First-principles data

We ran HSE06 ΔSCF on r2SCAN geometries on a zinc divacancy in zinc-blende ZnSe (charge -2, atom: Se with 3 Zn at 2.38 to 2.41 Å, 2.3 Å from the defect) (remark: such values missed their lab check, which had only other elements) and found that its Se 3d core-level shift relative to the perfect crystal is -1.47 eV.